Computed values

DFT-PBEsol gives amorphous NiSi (melt-quenched) (remark: a learned potential made the glass) a density of 6.06 g cm⁻³ and a volume change from the Pnma crystal with as many atoms (uncertain by 0.5 points or more) of 0.5 %.
r2SCAN+rVV10 predicts that wurtzite AlN with Ca on 4.17% of the cation sites and Ge on 4.17% of the cation sites (stress-free, one quasi-random Al44Ca2Ge2N48 cell) has a density of 3.391 g cm⁻³, an effective IR-active phonon frequency for E ⊥ c of 656 1/cm and an effective frequency of polar phonons polarized along c of 599 1/cm.
r2SCAN+rVV10 predicts that baddeleyite-type (P21/c) Hf$_{0.5}$Zr$_{0.5}$O$_2$ with Ca substituting 3.12% of the cations, dopant-compensating vacancies on 1.56% of the O sites and additional uncompensated vacancies on 3.12% of the O sites (stress-free, one quasi-random Zr16Hf15CaO61 cell) has a density of 7.700 g cm⁻³ and an effective polar phonon frequency ω$_{eff}$ of 342 1/cm.
DFT-PBEsol predicts that randomly distributed H interstitials in aluminum (Fm$\bar{3}$m) (12.0 per 100 lattice sites) has a density of 2.69 g cm⁻³ and a relative volume difference from the pristine crystal with the same number of sites (uncertain by 0.5 percentage points or more) of 3.1 %.
DFT-r2SCAN predicts that MoN (amorphous) (without spin) (remark: not checked against measurements; a learned potential made the glass) has a density of 7.95 g cm⁻³ and a density of states at the Fermi level of 0.39 states/(eV atom).
r2SCAN+rVV10 gives wurtzite AlN alloyed with In and Lu at 4.17% and 4.17% of the cation sites, respectively (stress-free, one quasi-random Al44In2Lu2N48 cell) a density of 3.917 g cm⁻³, an effective IR-active phonon frequency for E ⊥ c of 653 1/cm and an effective frequency of polar phonons polarized along c of 593 1/cm.
r2SCAN+rVV10 predicts that polar orthorhombic (Pca21) ZrO$_2$ with Y on 3.12% of the cation sites and V on 3.12% of the cation sites (stress-free, one quasi-random Zr30YVO64 cell) has a density of 5.939 g cm⁻³ and an effective polar phonon frequency ω$_{eff}$ of 290 1/cm.
rev-vdW-DF2 gives solid C8H5F15Si (SMILES CC[Si](C(F)(F)C(F)(F)F)(C(F)(F)C(F)(F)F)C(F)(F)C(F)(F)F) (molecular crystal, space group P212121, 4 formula units per primitive cell) a density of 2.031 g cm⁻³, a minimum cell length of 8.502 Å, a second-smallest lattice parameter, median(a, b, c) of 8.710 Å and a largest of the lattice parameters a, b and c of 18.290 Å.